Simulation summary

Rh (P63/mmc), +2% biaxial strain in the (0001) plane; DFT-PBEsol; ρλ figure of merit for basal-plane transport: 4.215 10⁻¹⁶ Ω m²; bulk resistivity × MFP, c direction: 3.801 10⁻¹⁶ Ω m²; strain energy Es: 19.00 meV per atom; average of the two in-plane principal stresses (tension taken as positive): 10.40 GPa
trigonal Ru3Si2 (P-3m1); DFT-PBEsol; ρλ figure of merit for basal-plane transport: 5.614 10⁻¹⁶ Ω m²; bulk resistivity × MFP, c direction: 7.253 10⁻¹⁶ Ω m²; isotropic Poisson ratio (VRH): 0.363; longitudinal wave velocity of the polycrystalline aggregate: 6.152 km/s; transverse sound velocity vt of the polycrystalline aggregate: 2.853 km/s; elastic-constant Debye temperature TD: 399.5 K
rhombohedral ZnLaPN (R3m); DFT-r2SCAN; ρλ figure of merit for basal-plane transport: 13.95 10⁻¹⁶ Ω m²; bulk resistivity × MFP, c direction: 14.35 10⁻¹⁶ Ω m²
SrLaPd2As2 (P-3m1); DFT-PBEsol; ρλ figure of merit for basal-plane transport: 17.81 10⁻¹⁶ Ω m²; bulk resistivity × MFP, c direction: 912.9 10⁻¹⁶ Ω m²; isotropic Poisson ratio (VRH): 0.319; longitudinal wave velocity of the polycrystalline aggregate: 4.228 km/s; transverse sound velocity vt of the polycrystalline aggregate: 2.179 km/s; elastic-constant Debye temperature TD: 257.9 K
rhombohedral Mo3NbHf2 (R-3m); DFT-PBEsol; ρλ figure of merit for basal-plane transport: 11.58 10⁻¹⁶ Ω m²; bulk resistivity × MFP, c direction: 13.31 10⁻¹⁶ Ω m²; isotropic Poisson ratio (VRH): 0.341; longitudinal wave velocity of the polycrystalline aggregate: 5.044 km/s; transverse sound velocity vt of the polycrystalline aggregate: 2.480 km/s; elastic-constant Debye temperature TD: 316.7 K
TiIr2Cu (I4/mmm); DFT-r2SCAN; ρλ figure of merit for basal-plane transport: 8.019 10⁻¹⁶ Ω m²; bulk resistivity × MFP, c direction: 8.372 10⁻¹⁶ Ω m²
ZrZnAg (P4/nmm); DFT-PBEsol; ρλ figure of merit for basal-plane transport: 10.68 10⁻¹⁶ Ω m²; bulk resistivity × MFP, c direction: 13.51 10⁻¹⁶ Ω m²; isotropic Poisson ratio (VRH): 0.348; longitudinal wave velocity of the polycrystalline aggregate: 4.375 km/s; transverse sound velocity vt of the polycrystalline aggregate: 2.112 km/s; elastic-constant Debye temperature TD: 271.8 K
AgLa2Y (P4mm); DFT-r2SCAN; ρλ figure of merit for basal-plane transport: 11.12 10⁻¹⁶ Ω m²; bulk resistivity × MFP, c direction: 16.23 10⁻¹⁶ Ω m²